Calculated properties

According to TASK, oxygen vacancy (V_O) close to the interface between amorphous HfO2 and amorphous InGa3Zn2O8 (2.0 Å into the amorphous HfO2 from interface 1) (remark: one site in one model; shallow levels aren't counted; includes a wider rearrangement of the stack; a lower structure may be missing) has a stable charge state across the a-InGa3Zn2O8 band gap of 2 e.